ThGe2 (Cmmm) | r²SCAN | volume 23.5 Å³/atom
ScAl(BO3)2 (R-3) | HSE | energy of formation -3.00 eV/atom
AgInW2O8 (P2/c) | HSE | energy of formation -1.79 eV/atom
KNaLaNbO5 (P4/nmm) | HSE | static permittivity 14.2
PbZn2O4 (Imma, no. 74) | Boltzmann equation in the hybrid HSE06 | share of the lattice thermal conductivity that is tunnelling between modes at 300 K by the Boltzmann equation in HSE06 5.00 % | ratio of the best direction's lattice thermal conductivity to the worst's at 300 K by the Boltzmann equation in HSE06 1.12 | lattice thermal conductivity in its worst direction at 300 K by the Boltzmann equation in HSE06 7.94 W/(m K) | mean width of the phonons, as a share of their frequency, at 300 K by the Boltzmann equation in HSE06 3.40 % | mean lattice thermal conductivity at 300 K by the Boltzmann equation in HSE06 8.52 W/(m K) | mean lattice thermal conductivity in HSE06 at 300 K in grains of 20 nm 2.61 W/(m K)
FeSi2 (Cmce) | perturbation theory (r2SCAN) | electronic permittivity, as AMSET was given it 21.0
Sr2Sn (Pnma, no. 62), (100) surface | r²SCAN | surface energy 0.58 J/m2
YAgIn2 (Cmcm, no. 63), (170) surface | r²SCAN | surface energy 0.88 J/m2